When Cu₂HgSnS₄ (Pmn2₁) is calculated with r2SCAN, the u_rms(Cu) along a at 298 K is 0.134 angstrom, the r.m.s. amplitude of vibration of copper parallel to the b axis at 298 K is 0.136 angstrom, the Cu c-axis RMS displacement at 298 K is 0.130 angstrom, the u_rms(Hg) along a at 298 K is 0.148 angstrom, the r.m.s. amplitude of vibration of mercury parallel to the b axis at 298 K is 0.149 angstrom and the Hg c-axis RMS displacement at 298 K is 0.138 angstrom. When BaGe₇P₁₂ (R3̄) is calculated with r2SCAN, the Ba c-axis RMS displacement at 298 K is 0.110 angstrom, the square root of the mean-square displacement (MSD) of Ba along an axis normal to c at 298 K is 0.162 angstrom, the Ge c-axis RMS displacement at 298 K is 0.091 angstrom, the square root of the mean-square displacement (MSD) of Ge along an axis normal to c at 298 K is 0.083 angstrom, the P c-axis RMS displacement at 298 K is 0.093 angstrom and the square root of the mean-square displacement (MSD) of P along an axis normal to c at 298 K is 0.086 angstrom. When barium nickel vanadate (R3̄) is calculated with r2SCAN+U, the O c-axis RMS displacement at 298 K is 0.096 angstrom and the square root of the mean-square displacement (MSD) of O along an axis normal to c at 298 K is 0.088 angstrom. When AuAsS (Pca2₁) is calculated with r2SCAN+rVV10, the u_rms(Au) along a at 298 K is 0.154 angstrom, the r.m.s. amplitude of vibration of gold parallel to the b axis at 298 K is 0.081 angstrom, the Au c-axis RMS displacement at 298 K is 0.080 angstrom, the u_rms(As) along a at 298 K is 0.132 angstrom, the r.m.s. amplitude of vibration of arsenic parallel to the b axis at 298 K is 0.091 angstrom and the As c-axis RMS displacement at 298 K is 0.096 angstrom. We ran r2SCAN on NdCoSi₃ (I4mm) and found that its Nd c-axis RMS displacement at 298 K is 0.071 angstrom, its square root of the mean-square displacement (MSD) of Nd along an axis normal to c at 298 K is 0.069 angstrom, its Co c-axis RMS displacement at 298 K is 0.061 angstrom, its square root of the mean-square displacement (MSD) of Co along an axis normal to c at 298 K is 0.064 angstrom, its Si c-axis RMS displacement at 298 K is 0.071 angstrom and its square root of the mean-square displacement (MSD) of Si along an axis normal to c at 298 K is 0.084 angstrom. When calcium monophosphide (P6̄2m) is calculated with r2SCAN, the Ca c-axis RMS displacement at 298 K is 0.091 angstrom, the square root of the mean-square displacement (MSD) of Ca along an axis normal to c at 298 K is 0.090 angstrom, the P c-axis RMS displacement at 298 K is 0.085 angstrom and the square root of the mean-square displacement (MSD) of P along an axis normal to c at 298 K is 0.091 angstrom. When Cu2B2SeS3 (C2) is calculated with r2SCAN, the u_rms(Cu) along a at 298 K is 0.097 angstrom, the r.m.s. amplitude of vibration of copper parallel to the b axis at 298 K is 0.099 angstrom, the Cu c-axis RMS displacement at 298 K is 0.093 angstrom, the u_rms(B) along a at 298 K is 0.076 angstrom, the r.m.s. amplitude of vibration of boron parallel to the b axis at 298 K is 0.077 angstrom and the B c-axis RMS displacement at 298 K is 0.077 angstrom. We ran r2SCAN+U on Mg₂FeNbO₆ (R3) and found that its O c-axis RMS displacement at 298 K is 0.076 angstrom and its square root of the mean-square displacement (MSD) of O along an axis normal to c at 298 K is 0.071 angstrom. When Ba3Fe2SnO9 (P-3m1) is calculated with r2SCAN+U, the O c-axis RMS displacement at 298 K is 0.095 angstrom and the square root of the mean-square displacement (MSD) of O along an axis normal to c at 298 K is 0.101 angstrom. We ran r2SCAN on Sr(OH)Cl (P63mc) and found that its Cl c-axis RMS displacement at 298 K is 0.114 angstrom and its square root of the mean-square displacement (MSD) of Cl along an axis normal to c at 298 K is 0.138 angstrom. We ran r2SCAN on Cu₂InBS₄ (I4̄) and found that its Cu c-axis RMS displacement at 298 K is 0.116 angstrom, its square root of the mean-square displacement (MSD) of Cu along an axis normal to c at 298 K is 0.120 angstrom, its In c-axis RMS displacement at 298 K is 0.091 angstrom, its square root of the mean-square displacement (MSD) of In along an axis normal to c at 298 K is 0.096 angstrom, its B c-axis RMS displacement at 298 K is 0.086 angstrom and its square root of the mean-square displacement (MSD) of B along an axis normal to c at 298 K is 0.087 angstrom. When Cu2C3S3 (P-1) is calculated with r2SCAN, the u_rms(Cu) along a at 298 K is 0.150 angstrom, the r.m.s. amplitude of vibration of copper parallel to the b axis at 298 K is 0.166 angstrom, the Cu c-axis RMS displacement at 298 K is 0.111 angstrom, the u_rms(C) along a at 298 K is 0.121 angstrom, the r.m.s. amplitude of vibration of carbon parallel to the b axis at 298 K is 0.086 angstrom and the C c-axis RMS displacement at 298 K is 0.081 angstrom.